Q: What does r2SCAN+rVV10 give for C10H28Cl4P4Si [P-1]?
A: The rate of change of the band gap with pressure is 34.6 meV/GPa, the theoretical band-gap deformation potential dE_g/d ln V is -0.37 eV, the theoretical hydrostatic deformation potential of the lowest direct gap (dE/d ln V) is -0.61 eV and the K is 10.7 GPa.

Q: What does r2SCAN+rVV10 give for C₅H₆S₄ [C2/c]?
A: The rate of change of the band gap with pressure is -96.8 meV/GPa, the theoretical band-gap deformation potential dE_g/d ln V is 1.04 eV, the theoretical hydrostatic deformation potential of the lowest direct gap (dE/d ln V) is 0.84 eV and the K is 10.8 GPa.

Q: What does r2SCAN+U give for Na₆MnO₄ [P6₃mc]?
A: The rate of change of the band gap with pressure is 38.7 meV/GPa, the theoretical band-gap deformation potential dE_g/d ln V is -2.25 eV, the theoretical hydrostatic deformation potential of the lowest direct gap (dE/d ln V) is -2.46 eV, the volume dependence of the magnetic moment, ∂ln m/∂ln V is 0.01 and the K is 58.2 GPa.

Q: What does r2SCAN+rVV10 give for In₃AsSe₃ [Pmn2₁]?
A: The rate of change of the band gap with pressure is 21.6 meV/GPa, the theoretical band-gap deformation potential dE_g/d ln V is -0.68 eV, the theoretical hydrostatic deformation potential of the lowest direct gap (dE/d ln V) is -0.68 eV and the K is 31.6 GPa.

Task: estimate the r2SCAN+rVV10 result for Sr3SbN [P63/mmc].
Answer: rate of change of the band gap with pressure -8.9 meV/GPa, theoretical band-gap deformation potential dE_g/d ln V 0.32 eV, theoretical hydrostatic deformation potential of the lowest direct gap (dE/d ln V) -1.86 eV and K 36.3 GPa

Task: estimate the r2SCAN result for aluminate sodalite Sr₄Al₆WO₁₆ [I4̄3m].
Answer: rate of change of the band gap with pressure 21.4 meV/GPa, theoretical band-gap deformation potential dE_g/d ln V -1.83 eV, theoretical hydrostatic deformation potential of the lowest direct gap (dE/d ln V) -1.83 eV and K 85.8 GPa

Q: What does r2SCAN give for SrRuO₄F [C2/m]?
A: The rate of change of the band gap with pressure is 20.3 meV/GPa, the theoretical band-gap deformation potential dE_g/d ln V is -0.70 eV, the theoretical hydrostatic deformation potential of the lowest direct gap (dE/d ln V) is -1.05 eV, the volume dependence of the magnetic moment, ∂ln m/∂ln V is 0.00 and the K is 34.6 GPa.

Q: What does r2SCAN give for aktashite (Cu₆Hg₃As₄S₁₂)?
A: The rate of change of the band gap with pressure is 54.5 meV/GPa, the theoretical band-gap deformation potential dE_g/d ln V is -3.33 eV, the theoretical hydrostatic deformation potential of the lowest direct gap (dE/d ln V) is -3.33 eV and the K is 61.1 GPa.

Task: estimate the r2SCAN result for InAlF₄ [C2/c].
Answer: rate of change of the band gap with pressure -88.2 meV/GPa, theoretical band-gap deformation potential dE_g/d ln V 4.15 eV, theoretical hydrostatic deformation potential of the lowest direct gap (dE/d ln V) 5.24 eV and K 47.1 GPa

Q: What does r2SCAN give for Sr₃Lu₄O₉ [R32]?
A: The rate of change of the band gap with pressure is 8.5 meV/GPa, the theoretical band-gap deformation potential dE_g/d ln V is -1.07 eV, the theoretical hydrostatic deformation potential of the lowest direct gap (dE/d ln V) is -1.07 eV and the K is 126 GPa.

Task: estimate the r2SCAN result for La₂AlCrS₆ [P2₁/c].
Answer: rate of change of the band gap with pressure 26.3 meV/GPa, theoretical band-gap deformation potential dE_g/d ln V -2.25 eV, theoretical hydrostatic deformation potential of the lowest direct gap (dE/d ln V) -2.25 eV, volume dependence of the magnetic moment, ∂ln m/∂ln V 0.33 and K 85.5 GPa

Task: estimate the r2SCAN+rVV10 result for Tm(OH)₂Cl [Pnma] (remark: 4f levels left out).
Answer: rate of change of the band gap with pressure -1.5 meV/GPa, theoretical band-gap deformation potential dE_g/d ln V 0.09 eV, theoretical hydrostatic deformation potential of the lowest direct gap (dE/d ln V) 0.09 eV and K 62.2 GPa

Q: What does r2SCAN+U give for CuFeO(PO₄) [Pnma]?
A: The rate of change of the band gap with pressure is 0.2 meV/GPa, the theoretical band-gap deformation potential dE_g/d ln V is -0.03 eV, the theoretical hydrostatic deformation potential of the lowest direct gap (dE/d ln V) is 0.03 eV, the volume dependence of the magnetic moment, ∂ln m/∂ln V is 0.01 and the K is 146 GPa.

Task: estimate the r2SCAN+rVV10 result for Ba₃V₂Se₃S₄ [P6₃].
Answer: rate of change of the band gap with pressure -28.5 meV/GPa, theoretical band-gap deformation potential dE_g/d ln V 1.02 eV, theoretical hydrostatic deformation potential of the lowest direct gap (dE/d ln V) 0.72 eV, volume dependence of the magnetic moment, ∂ln m/∂ln V 0.09 and K 36.0 GPa

Q: What does r2SCAN give for RbReO₃S [P2₁/c]?
A: The rate of change of the band gap with pressure is -49.6 meV/GPa, the theoretical band-gap deformation potential dE_g/d ln V is 0.72 eV, the theoretical hydrostatic deformation potential of the lowest direct gap (dE/d ln V) is 0.72 eV and the K is 14.6 GPa.

Q: What does r2SCAN+U give for La₂MgNiO₆ [R3̄]?
A: The rate of change of the band gap with pressure is 12.8 meV/GPa, the theoretical band-gap deformation potential dE_g/d ln V is -2.14 eV, the theoretical hydrostatic deformation potential of the lowest direct gap (dE/d ln V) is -2.05 eV and the K is 168 GPa.